cubic Zr₃InN in #221, -2% uniaxial strain along [001]; BEEF-vdW; stress along the uniaxial loading direction (positive for tension) -0.461 GPa
orthorhombic BaCu₃O₄ in #65, +0.75% uniaxial strain along [001]; r2SCAN; stress along the uniaxial loading direction (positive for tension) 0.479 GPa